Simulation summary

1. Cl/InP(110) with 4.1 Cl atoms nm⁻² adsorbed on the originally clean surface, reaction 1/2 Cl2(g) → Cl(surface), surface unit cell of 1.47 nm²: HSE06//r²SCAN+rVV10 (remark: r2SCAN+rVV10 missed its lab check on metals; a rebuilt layer, which a real surface needn't reach) mean reaction energy (from 2.7 per nm² up to this coverage) -1.73 eV
2. Ge(110) with 1 ML on-top H (one per top Ge) and 26.5 O/nm² adsorbed, reaction 1/2 O2(g) → O(surface), surface unit cell of 1.36 nm²: HSE06//r²SCAN+rVV10 (remark: r2SCAN+rVV10 missed its lab check on metals; a rebuilt layer, which a real surface needn't reach) mean reaction energy (from zero up to this coverage) -2.47 eV, mean reaction energy (from 17.7 per nm² up to this coverage) -2.28 eV
3. 4H-SiC(000-1), with one H on each top C atom, after replacing 1.0 H per nm² by Cl, reaction H(surface) + 1/2 Cl2(g) → Cl(surface) + 1/2 H2(g), 0.98 nm² cell: r²SCAN+rVV10 (remark: this method missed its lab check on metals; on the hexagonally stacked one of this polytype's two terraces) mean reaction energy (from zero up to this coverage) -0.28 eV
4. S/ZrN(100) with 4.8 S atoms nm⁻² adsorbed on the originally clean surface, reaction H2S(g) → S(surface) + H2(g), surface unit cell of 0.84 nm²: r²SCAN+rVV10 (remark: not checked against measurements; a rebuilt layer, which a real surface needn't reach) mean reaction energy (from zero up to this coverage) -1.67 eV
5. hydroxylated α-Al2O3(1-102), with 4.1 terminal OH and 4.1 bridging OH per nm², after adsorbing 3.3 HF per nm², reaction HF(g) → HF(surface, split or whole), surface unit cell of 1.22 nm²: rev-vdW-DF2//r²SCAN+rVV10 (remark: not checked against measurements; the starting surface has a lower form) mean reaction energy (from zero up to this coverage) -2.21 eV, mean reaction energy (from 1.6 per nm² up to this coverage) -2.09 eV
6. initially bare β-Si3N4(10-10), after replacing 4.5 N per nm² by 3 Br each, reaction N(surface) + 3 HBr(g) → 3 Br(surface) + NH3(g), 1.32 nm² cell: r²SCAN+rVV10 (remark: not checked against measurements; a rebuilt layer, which a real surface needn't reach) mean reaction energy (from zero up to this coverage) -3.73 eV, mean reaction energy (from 3.0 per nm² up to this coverage) -3.62 eV
7. Br/GaAs(110) with 3.0 Br atoms nm⁻² adsorbed on the originally clean surface, reaction HBr(g) → Br(surface) + 1/2 H2(g), surface unit cell of 1.35 nm²: r²SCAN+rVV10 (remark: this method missed its lab check on metals; a rebuilt layer, which a real surface needn't reach) mean reaction energy (from zero up to this coverage) -1.22 eV
8. Ta(110) + 13.0 Cl/nm² (adsorbed on the bare surface), reaction 1/2 Cl2(g) → Cl(surface), surface unit cell of 0.92 nm²: RPBE//r²SCAN+rVV10 (remark: r2SCAN+rVV10 missed its lab check) mean reaction energy (from zero up to this coverage) -1.99 eV, mean reaction energy (from 9.8 per nm² up to this coverage) -0.40 eV
9. Si(100)(2×1)-Br (one Br atop each dimer atom) with 5.1 F per nm² substituted for Br, reaction Br(surface) + HF(g) → F(surface) + HBr(g), surface unit cell of 1.18 nm²: RPBE//r²SCAN+rVV10 (remark: r2SCAN+rVV10 missed its lab check on metals) mean reaction energy (from zero up to this coverage) -0.28 eV, mean reaction energy (from 3.4 per nm² up to this coverage) -0.16 eV
10. initially bare Nb(110), after adsorbing 26.1 F per nm², reaction F(g) → F(surface), 0.92 nm² cell: r²SCAN+rVV10 (remark: this method missed its lab check; a rebuilt layer, which a real surface needn't reach) mean reaction energy (from zero up to this coverage) -5.34 eV
11. Rh(100) + 0.9 H/nm² (adsorbed on the bare surface), reaction 1/2 H2(g) → H(surface), surface unit cell of 1.15 nm²: r²SCAN+rVV10 (remark: this method missed its lab check; its electronic state is in doubt) mean reaction energy (from zero up to this coverage) -0.64 eV
12. (0001) surface of GaN, three quarters of its topmost gallium atoms capped by NH2 and the remainder by NH3, following adsorption of 7.6 HF per square nanometer, reaction HF(g) → HF(surface, split or whole), surface unit cell of 1.05 nm²: RPBE//r²SCAN+rVV10 (remark: not checked against measurements; the polar slab has an unscreened field) mean reaction energy (from zero up to this coverage) -1.20 eV, mean reaction energy (from 5.7 per nm² up to this coverage) -1.02 eV
13. initially bare Cu2O(111) surface at HBr coverage of 4.8 nm⁻², reaction HBr(g) → HBr(surface, split or whole), surface unit cell of 1.24 nm²: HSE06//r²SCAN+rVV10 (remark: not checked against measurements; a rebuilt layer, which a real surface needn't reach) mean reaction energy (from zero up to this coverage) -1.77 eV, mean reaction energy (from 2.4 per nm² up to this coverage) -1.61 eV
14. CoSi2(111) with Si–Co–Si trilayer termination and 12.8 S atoms nm⁻² adsorbed on the initially clean surface, reaction 1/2 S2(g) → S(surface), surface unit cell of 1.10 nm²: rev-vdW-DF2//r²SCAN+rVV10 (remark: not checked against measurements; a rebuilt layer, which a real surface needn't reach) mean reaction energy (from zero up to this coverage) -1.66 eV, mean reaction energy (from 8.2 per nm² up to this coverage) -1.09 eV
15. Br-covered (5.1 per nm²) rearranged C54-TiSi2(001), starting from the bare surface, reaction HBr(g) → Br(surface) + 1/2 H2(g), surface unit cell of 1.57 nm²: r²SCAN+rVV10 (remark: not checked against measurements; a rebuilt layer, which a real surface needn't reach) mean reaction energy (from zero up to this coverage) -1.97 eV
16. Ir(100) + 6.8 Br/nm² (adsorbed on the bare surface), reaction Br(g) → Br(surface), surface unit cell of 1.18 nm²: r²SCAN+rVV10 (remark: this method missed its lab check) mean reaction energy (from zero up to this coverage) -3.39 eV
17. initially bare AlN(10-10), after adsorbing 13.0 Cl per nm², reaction Cl(g) → Cl(surface), 0.93 nm² cell: rev-vdW-DF2//r²SCAN+rVV10 (remark: not checked against measurements; a rebuilt layer, which a real surface needn't reach) mean reaction energy (from zero up to this coverage) -2.69 eV
18. diamond(100)-(2×1) with one H per dimer atom, HF coverage 2.0 nm⁻², reaction HF(g) → HF(surface, split or whole), surface unit cell of 1.01 nm²: RPBE//r²SCAN+rVV10 (remark: r2SCAN+rVV10 missed its lab check on metals; a rebuilt layer, which a real surface needn't reach) mean reaction energy (from zero up to this coverage) 0.77 eV, mean reaction energy (from 1.0 per nm² up to this coverage) -0.15 eV
19. initially bare Ag(111), after adsorbing 6.9 N per nm², reaction 1/2 N2(g) → N(surface), 0.86 nm² cell: r²SCAN+rVV10 (remark: this method missed its lab check; a rebuilt layer, which a real surface needn't reach) mean reaction energy (from zero up to this coverage) 2.44 eV, mean reaction energy (from 4.6 per nm² up to this coverage) 2.10 eV
20. surface obtained from clean α-MoO3(010) by exchanging 0.8 O/nm² for 2 Cl apiece, reaction O(surface) + 2 HCl(g) → 2 Cl(surface) + H2O(g), surface unit cell of 1.29 nm²: RPBE//r²SCAN+rVV10 (remark: not checked against measurements; a rebuilt layer, which a real surface needn't reach; the slab may be too thin) mean reaction energy (from zero up to this coverage) 1.06 eV
21. Au(111) + 13.7 Cl/nm² (adsorbed on the bare surface), reaction HCl(g) → Cl(surface) + 1/2 H2(g), surface unit cell of 0.87 nm²: RPBE//r²SCAN+rVV10 (remark: r2SCAN+rVV10 missed its lab check; a rebuilt layer, which a real surface needn't reach) mean reaction energy (from zero up to this coverage) 0.56 eV
22. fluorinated m-HfO2 (001) surface, bridging F density 7.6 nm⁻², following replacement of 3.8 O nm⁻² at 2 F per O, reaction O(surface) + 2 HF(g) → 2 F(surface) + H2O(g), surface unit cell of 1.05 nm²: rev-vdW-DF2//r²SCAN+rVV10 (remark: not checked against measurements; the starting surface has a lower form) mean reaction energy (from zero up to this coverage) -1.59 eV, mean reaction energy (from 2.8 per nm² up to this coverage) -1.48 eV
23. fluorinated m-ZrO2 (001) surface, bridging F density 7.5 nm⁻², following replacement of 5.6 O nm⁻² at 2 F per O, reaction O(surface) + F2(g) → 2 F(surface) + 1/2 O2(g), surface unit cell of 1.07 nm²: r²SCAN+rVV10 (remark: not checked against measurements) mean reaction energy (from zero up to this coverage) -4.72 eV
24. S/TiN(100) with 16.8 S atoms nm⁻² adsorbed on the originally clean surface, reaction 1/2 S2(g) → S(surface), surface unit cell of 0.71 nm²: r²SCAN+rVV10 (remark: not checked against measurements; a rebuilt layer, which a real surface needn't reach; the slab may be too thin) mean reaction energy (from zero up to this coverage) -0.94 eV, mean reaction energy (from 11.2 per nm² up to this coverage) -0.33 eV